Calculated properties

- F-terminated amorphous SiO2 (4.1 F nm⁻²), C atom (bonded to 3 H and Hf) of intact adsorbed Hf(MeCp)2Me(OMe), adsorbate coverage of 0.69 per nm²: PBEsol ΔSCF on r2SCAN+rVV10 geometries (remark: not checked against measurements; one small patch, and a learned potential made the glass; the surface is metastable, as it has a lower form; partly dissociated, with a bond stretched by over 18%) core-level C 1s binding-energy shift (relative to C bonded to 3 H and Hf in gaseous Hf(MeCp)2Me(OMe)) 0.30 eV
- hydroxylated monoclinic HfO2(-111) surface (2.3 terminal OH/nm², 2.3 bridging OH/nm²), C atom (bonded to O and Co; C-O 1.16 Å, C-Co 1.73 Å) of intact adsorbed Co(CO)3(NO), adsorbate coverage of 0.76 per nm²: HSE06 ΔSCF on r2SCAN+rVV10 geometries (remark: not checked against measurements; a bond of the surface opens; less sure, as electrons probably drifted into a level that the hole pulls down) change in carbon 1s binding energy from that of carbon bonded to oxygen and cobalt in Co(CO)3(NO) vapor -1.70 eV
- bare β-Si3N4 (0001) surface, C atom (bonded to 3 H and N; C-N 1.45 Å; one of 3 alike) of intact adsorbed Zr(NEtMe)4, adsorbate coverage of 0.67 per nm²: HSE06 ΔSCF on r2SCAN+rVV10 geometries (remark: not checked against measurements; the surface is metastable, as it has a lower form; partly dissociated, with a bond stretched by over 18%) core-electron binding-energy shift, C 1s, relative to C bonded to 3 H and N in Zr(NEtMe)4 gas, averaged over 4 such sites 0.41 eV
- bare Cu(111), C atom (in C8H8O2Ru; bonded to H, 2 C and Ru; one of 4 alike) of reacted tricarbonyl(1,3-cyclohexadiene)ruthenium (split into C8H8O2Ru (on Cu) and CO (on Cu)), coverage 1.14 per nm²: PBEsol ΔSCF on r2SCAN+rVV10 geometries (remark: not checked against measurements; other products may be lower) core-level C 1s binding-energy shift (relative to C bonded to H, 2 C and Ru in gaseous Ru(chd)(CO)3, a mean over 4 such atoms, after adding the adsorbate-free surface's work function) -1.69 eV
- SiO2 on the polar faces of 4H-SiC, C atom (bonded to 1 N at 1.57 Å and 3 Si at 1.90 to 1.94 Å; bonded to the added N; 1.4 Å into the 4H-SiC from the interface at the Si face (0001) of 4H-SiC) at a Si dangling bond (backed by three C) with N in place of the Si (charge 0; 1.1 Å into the 4H-SiC from the interface at the Si face (0001) of 4H-SiC) in a stack: PBEsol ΔSCF on HSE06 geometries (remark: atoms' shifts narrowly missed their lab check; one small model of the interface) C 1s BE shift vs. the same atom without the defect 1.28 eV, initial-state part of the defect-induced C 1s BE shift (same atom, with vs. without the defect) 1.40 eV, final-state contribution to the C 1s core-level shift relative to the same atom without the defect -0.12 eV
- (0001)-oriented α-Al2O3 with its surface hydroxylated to 15.3 bridging OH per nm², C atom (in C8H17Cu2N2; bonded to 2 N and C) of the adsorbed product of the step O-H* + [Cu(iPr-amd)]2 → O-Cu2(iPr-amd)* + HiPr-amd (iPr-amd = N,N'-diisopropylacetamidinato), adsorbate coverage of 0.73 per nm²: HSE06 ΔSCF on r2SCAN+rVV10 geometries (remark: not checked against measurements; the product may have lower forms; less sure, as electrons probably drifted into a level that the hole pulls down) core-level C 1s binding-energy shift (relative to C bonded to 2 N and C in gaseous [Cu(iPr-amd)]2) -0.59 eV